Calculated properties

Q: What does r2SCAN meta-GGA give for Rh₂Ge₃Te₃ [#148]?
A: The enthalpy of formation is -0.39 eV per atom.

Q: What does r2SCAN+rVV10 give for RbSrBi [#62]?
A: The enthalpy of formation is -0.88 eV per atom.

Q: What does HSE06 hybrid DFT give for alpha-lithium gallium oxide [#166]?
A: The enthalpy of formation is -2.05 eV per atom.

Q: What does r2SCAN meta-GGA give for Sb2O3 [R32]?
A: The enthalpy of formation is -1.31 eV per atom.
Measurements on Sb2O3 (phase not stated) find a formation enthalpy of -708.8 kJ/mol (298 K).

Q: What does DFT (PBEsol) give for ReZn [#187]?
A: The enthalpy of formation is 0.01 eV per atom.

Q: What does r2SCAN+rVV10 give for CsNbN2 [Fd-3m]?
A: The enthalpy of formation is -1.04 eV per atom.

Q: What does r2SCAN meta-GGA give for NaCo(CO₃)₂ [#147]?
A: The enthalpy of formation is -1.49 eV per atom.

Task: estimate the r2SCAN meta-GGA result for ScPd5H4 [Cmmm].
Answer: enthalpy of formation -0.39 eV per atom

Task: estimate the r2SCAN+rVV10 result for Zr₂NH₂ [#164].
Answer: enthalpy of formation -1.21 eV per atom

Task: estimate the r2SCAN meta-GGA result for Cs₄AgGaTe₄ [#23].
Answer: enthalpy of formation -1.01 eV per atom

Task: estimate the r2SCAN+rVV10 result for K₄HBr₃ [#221].
Answer: enthalpy of formation -1.52 eV per atom

Task: estimate the r2SCAN+rVV10 result for ordered CrSeI₀.₅Br₀.₅ [#47].
Answer: enthalpy of formation -0.82 eV per atom